First-principles data

[r2SCAN+rVV10] GeV2O7 [Cmmm]: magnetization M = 0.00 μ_B/atom
[DFT-r2SCAN] tetragonal CrAg [P4/mmm], no spin: atomic volume = 14.3 Å³ per atom
[r2SCAN+U] Li2Mn2GeO5 [Cmc21]: atomic volume = 11.6 Å³ per atom
[r2SCAN+U+rVV10] monoclinic NiCoScF7 [Cc]: ΔHf = -3.06 eV/atom
[a learned potential, on a structure that the potential relaxed and DFT didn't] orthorhombic scandium sesquiselenide [Immm]: MLIP-relaxed volume (no DFT relaxation) = 23.80 Å³ per atom, formation energy from a machine-learning potential on its own relaxed structure without DFT relaxation = -1.919 eV/atom, machine-learned force field energy above the hull of competing phases (MLFF-optimised geometry, not optimised by DFT) = 33 meV per atom
[DFT-r2SCAN] CsAgF6 [Fm-3m]: magnetization M = 0.00 μ_B/atom
[DFT-r2SCAN] Sr2MgIn2N4 [C2/m]: ΔHf = -0.41 eV/atom
[DFT-r2SCAN] K3CoSn4 [Pmmn]: shear modulus G = 8 GPa, E = 21 GPa